Computed values

At the r2SCAN+SOC level, Pd4CuAuSn4 [C2/m, #12] (remark: doubtful: it includes the strain energy of another functional's geometry) shows a formation energy referenced to the P-3m1 phases of Pd2AuSn2 and Pd2CuSn2 of 3.483 meV atom⁻¹.